DFT results

We ran HSE06 hybrid DFT on Mg on Si's site in 3C-SiC (F-43m) (3C polytype, charge -1, spin 1/2, about C3v symmetry) and found that its net spin magnetization summed over all C sites is 0.92 electrons, its net spin magnetization summed over all Mg sites is 0.05 electrons and its net spin magnetization summed over all Si sites is 0.03 electrons.